Computed values

PBEsol ΔSCF on r2SCAN+rVV10 geometries predicts that a C atom (in C8H19HfN2O2; bonded to 3 H and C; C-C 1.53 Å; one of 2 alike) of the adsorbed product of the step O-Hf(NEtMe)3* + AcOH → O-Hf(NEtMe)2(OAc)* + HNEtMe (earlier: Hf(NEtMe)4 binds at O-H and loses NEtMe as HNEtMe) on α-cristobalite SiO₂(101) slab with single (Q3) silanols at a coverage of 4.9 nm⁻² (coverage 0.61 per nm²) (remark: its lab check passed, but had no case like this; the product may have lower forms) has a core-level C 1s binding energy (from the vacuum level of the adsorbate-free surface, calibrated to one measured line) of 289.68 eV.

HSE06 ΔSCF on r2SCAN+rVV10 geometries gives a C atom (bonded to H and 2 C) of intact adsorbed hexafluoroacetylacetone (enol) on hydroxylated wurtzite ZnO(0001) with a bridging OH density of 5.6 × 10¹⁴ cm⁻² (coverage 0.92 per nm²) (remark: its lab check passed, but had no case like this; the slab has an unscreened polarization field; the slab's own field lowers the top's lines by roughly 0.2 eV against the substrate's; a bond of the surface opens) a core-level C 1s binding energy (from the vacuum level of the adsorbate-free surface, calibrated to one measured line) of 287.41 eV.

HSE06 ΔSCF on r2SCAN+rVV10 geometries predicts that a C atom (bonded to 3 H and N; one of 4 alike) of intact adsorbed W(NtBu)2(NMe2)2 on hydroxylated monoclinic HfO₂ (1̄11) facet with 2.3 terminal OH and 2.3 μ-OH groups per nm² (coverage 0.57 per nm²) (remark: its lab check passed, but had no case like this; at best metastable, as a reacted form is lower) has a core-level C 1s binding energy (from the vacuum level of the adsorbate-free surface, calibrated to one measured line) of 289.88 eV.

HSE06 ΔSCF on r2SCAN+rVV10 geometries gives a C atom (in C5H5; bonded to H and 2 C, and to Ge of the surface) of the adsorbed product of the step MgCp2 → Mg(C5H5)* + C5H5* on bare Ge(100) in the p(2×2) buckled-dimer reconstruction (coverage 0.78 per nm²) (remark: its lab check passed, but had no case like this; the product may have lower forms) a core-level C 1s binding energy (from the vacuum level of the adsorbate-free surface, calibrated to one measured line) of 289.41 eV.

HSE06 ΔSCF on r2SCAN+rVV10 geometries gives a C atom (in C9H17N2Zr; bonded to 3 H and N; C-N 1.45 Å; one of 2 alike) of the adsorbed product of the step O-H* + ZrCp(NMe2)3 → O-Zr(C5H5)(NMe2)2* + HNMe2 on hydroxylated monoclinic ZrO2(001), with 7.5 bridging OH per nm² (coverage 0.93 per nm²) (remark: its lab check passed, but had no case like this; the product may have lower forms) a core-level C 1s binding energy (from the vacuum level of the adsorbate-free surface, calibrated to one measured line) of 289.80 eV.

r2SCAN ΔSCF on r2SCAN+rVV10 geometries predicts that a C atom (bonded to 3 H and C; one of 2 alike) of intact adsorbed SiMe3(NEt2) on uncovered (110) face of tungsten (coverage 0.88 per nm²) (remark: its lab check passed, but had no case like this; the hole is probably overscreened in this small cell; a charge-transfer final state, so the main line may lie higher) has a core-level C 1s binding energy (from the Fermi level, calibrated to one measured line) of 285.48 eV.

HSE06 ΔSCF on r2SCAN+rVV10 geometries gives a C atom (bonded to 3 H and C) of intact adsorbed EtCOOH on bare anatase TiO2(101) (coverage 0.86 per nm²) a core-level C 1s binding energy (from the vacuum level of the adsorbate-free surface, calibrated to one measured line) of 290.58 eV.

RPBE ΔSCF on r2SCAN+rVV10 geometries predicts that a C atom (in C2H7NSi; bonded to 3 H and N; one of 2 alike) of reacted SiH3(NMe2) (split into C2H7NSi (on Ir and O), H (on Ir) and OH (with O from the slab, with no bond to the surface)) on Ir(111), with a quarter layer of O in fcc hollows (2×2) (coverage 0.98 per nm²) (remark: its lab check passed, but had no case like this; other products may be lower) has a core-level C 1s binding energy (from the Fermi level, calibrated to one measured line) of 284.93 eV.

HSE06 ΔSCF on r2SCAN+rVV10 geometries predicts that a C atom (in C10H29N5Ta; bonded to 3 H and N; C-N 1.51 Å; one of 2 alike) of reacted Ta(NMe2)5 (split into C8H23N4Ta (on N and Si), H (on N) and C2H6N (on Si)) on β-Si₃N₄ (0001) surface without adsorbates (coverage 0.67 per nm²) (remark: its lab check passed, but had no case like this; the surface is metastable, as it has a lower form; other products may be lower) has a core-level C 1s binding energy (from the vacuum level of the adsorbate-free surface, calibrated to one measured line) of 290.39 eV.

PBEsol ΔSCF on r2SCAN+rVV10 geometries predicts that a C atom (in C6H18N3Ti; bonded to 3 H and N; one of 6 alike) of the adsorbed product of the step Ti(NMe2)4 → Ti(NMe2)3* + NMe2* on uncovered (100) face of copper (coverage 0.99 per nm²) (remark: its lab check passed, but had no case like this; the product may have lower forms; the hole is probably overscreened in this small cell; a charge-transfer final state, so the main line may lie higher) has a core-level C 1s binding energy (from the Fermi level, calibrated to one measured line) of 286.13 eV.

HSE06 ΔSCF on r2SCAN+rVV10 geometries gives a C atom (bonded to O and 2 C, and to N of the surface) of intact adsorbed hexafluoroacetylacetone (enol) on bare (101̄0) face of AlN (coverage 1.08 per nm²) (remark: its lab check passed, but had no case like this; at best metastable, as a reacted form is lower) a core-level C 1s binding energy (from the vacuum level of the adsorbate-free surface, calibrated to one measured line) of 293.44 eV.

PBEsol ΔSCF on r2SCAN+rVV10 geometries predicts that a C atom (in C4H10Ga; bonded to 2 H, C and Ga; C-C 1.53 Å, C-Ga 1.98 Å) of reacted GaEt3 (split into C4H10Ga (on O) and C2H5 (on Ga)) on β-Ga₂O₃ (010) surface without adsorbates (coverage 0.73 per nm²) (remark: its lab check passed, but had no case like this; the surface is metastable, as it has a lower form; other products may be lower) has a core-level C 1s binding energy (from the vacuum level of the adsorbate-free surface, calibrated to one measured line) of 290.24 eV.

r2SCAN ΔSCF on r2SCAN+rVV10 geometries predicts that a C atom (in C2H5Zn; bonded to 2 H, C and Zn) of reacted ZnEt2 (split into C2H5ClZn (with Cl from the slab, on Cl) and C2H5 (on Ge)) on Si0.5Ge0.5(100)-(2×1), with one Cl on each dimer atom (coverage 0.82 per nm²) (remark: its lab check passed, but had no case like this; one random arrangement of the alloy; other products may be lower) has a core-level C 1s binding energy (from the vacuum level of the adsorbate-free surface, calibrated to one measured line) of 289.27 eV.

PBEsol ΔSCF on r2SCAN+rVV10 geometries predicts that a C atom (in C9H15Pt; bonded to H, 2 C and Pt, and to Pt of the surface; one of 2 alike) of the adsorbed product of the step Pt(MeCp)Me3 → C9H15Pt* + H* (Pt(MeCp)Me3 dissociates at a C-H bond of the ring's methyl) on uncovered (111) face of platinum (coverage 0.94 per nm²) (remark: its lab check passed, but had no case like this; the program warned about the relaxation's electronic state; the product may have lower forms) has a core-level C 1s binding energy (from the Fermi level, calibrated to one measured line) of 284.55 eV.

r2SCAN ΔSCF on r2SCAN+rVV10 geometries gives a C atom (bonded to 2 H, C and S) of intact adsorbed EtSH on bare a-Al₂O₃ surface (coverage 0.90 per nm²) (remark: its lab check passed, but had no case like this; one small patch, and a learned potential made the glass; at best metastable, as a reacted form is lower) a core-level C 1s binding energy (from the vacuum level of the adsorbate-free surface, calibrated to one measured line) of 291.85 eV.

HSE06 ΔSCF on r2SCAN+rVV10 geometries predicts that a C atom (in C2H5Zn; bonded to 3 H and C) of the adsorbed product of the step O-H* + ZnEt2 → O-ZnEt* + C2H6 on GaN(0001) with 0.75 ML OH and 0.25 ML H₂O together capping every top Ga atom (coverage 0.95 per nm²) (remark: its lab check passed, but had no case like this; the slab has an unscreened polarization field; the surface is metastable, as it has a lower form; the slab's own field lowers the top's lines by roughly 0.2 eV against the substrate's; the product may have lower forms) has a core-level C 1s binding energy (from the vacuum level of the adsorbate-free surface, calibrated to one measured line) of 289.09 eV.

RPBE ΔSCF on r2SCAN+rVV10 geometries gives a C atom (bonded to H and 2 C; one of 2 alike) of intact adsorbed CoCp2 on clean NiSi(010) (Pnma setting, b the shortest axis) (coverage 0.89 per nm²) (remark: its lab check passed, but had no case like this; the thin slab distorts; the surface is metastable, as it has a lower form; partly dissociated, with a bond stretched by over 18%; a bond of the surface opens) a core-level C 1s binding energy (from the Fermi level, calibrated to one measured line) of 284.13 eV.

r2SCAN ΔSCF on r2SCAN+rVV10 geometries gives a C atom (in C2H5; bonded to 3 H and C) of reacted ZnEt2 (split into C2H5Zn (on C and Si) and C2H5 (on Si)) on bare 4H-polytype SiC(112̄0) (coverage 0.93 per nm²) (remark: its lab check passed, but had no case like this; other products may be lower) a core-level C 1s binding energy (from the vacuum level of the adsorbate-free surface, calibrated to one measured line) of 290.25 eV, a core-level C 1s binding-energy shift (relative to the substrate's own line) of 2.44 eV, an initial-state part of the C 1s shift (relative to the substrate's own line) of 0.80 eV and a final-state (screening) part of the C 1s shift (relative to the substrate's own line) of 1.64 eV.

r2SCAN ΔSCF on r2SCAN+rVV10 geometries gives a C atom (in C4H12NSi; bonded to 3 H and N; C-N 1.47 Å) of reacted SiMe2(NMe2)2 (split into C4H12NSi (on Ta) and C2H6N (on Ta)) on bare θ-TaN(0001), ending in Ta (coverage 1.12 per nm²) (remark: its lab check passed, but had no case like this; the surface is metastable, as it has a lower form; other products may be lower) a core-level C 1s binding energy (from the Fermi level, calibrated to one measured line) of 285.59 eV.

PBEsol ΔSCF on r2SCAN+rVV10 geometries predicts that a C atom (bonded to H and 2 C, and to 3 Mo of the surface; one of 2 alike) of intact adsorbed Mo(C6H6)2 on bare Mo(110) (coverage 0.89 per nm²) (remark: its lab check passed, but had no case like this; partly dissociated, with a bond stretched by over 18%) has a core-level C 1s binding energy (from the Fermi level, calibrated to one measured line) of 284.60 eV.

PBEsol ΔSCF on r2SCAN+rVV10 geometries gives a C atom (bonded to 3 H and C; C-C 1.52 Å) of intact adsorbed iPrOH on pristine bixbyite-type In₂O₃(111) (coverage 0.56 per nm²) a core-level C 1s binding energy (from the vacuum level of the adsorbate-free surface, calibrated to one measured line) of 290.14 eV.

PBEsol ΔSCF on r2SCAN+rVV10 geometries predicts that a C atom (in a molecule with no bond to the surface; bonded to 3 H and N; one of 6 alike) of intact adsorbed HfCp(NMe2)3 on (OH + H)/Si(100)-(2×1) (one pair per dimer, all OH on one side of the row) (coverage 0.85 per nm²) (remark: its lab check passed, but had no case like this; the surface is metastable, as it has a lower form) has a core-level C 1s binding energy (from the vacuum level of the adsorbate-free surface, calibrated to one measured line) of 290.34 eV.

HSE06 ΔSCF on r2SCAN+rVV10 geometries gives a C atom (in C5H7O2; bonded to O and 2 C; one of 2 alike) of reacted acetylacetone (enol) (split into C5H7O2 (on La) and H (on O)) on (0001) face of hexagonal-phase La₂O₃ after hydroxylation, with OH at an areal density of 10.0 nm⁻² (coverage 0.83 per nm²) (remark: its lab check passed, but had no case like this; one of several forms of this termination; the surface is metastable, as it has a lower form; other products may be lower; a little less sure, as it converged slowly) a core-level C 1s binding energy (from the vacuum level of the adsorbate-free surface, calibrated to one measured line) of 291.13 eV.

PBEsol ΔSCF on r2SCAN+rVV10 geometries predicts that a C atom (bonded to 3 H and Pt, and to Rh of the surface) of intact adsorbed Pt(MeCp)Me3 on uncovered (111) face of rhodium (coverage 1.01 per nm²) (remark: its lab check passed, but had no case like this; partly dissociated, with a bond stretched by over 18%) has a core-level C 1s binding energy (from the Fermi level, calibrated to one measured line) of 283.46 eV.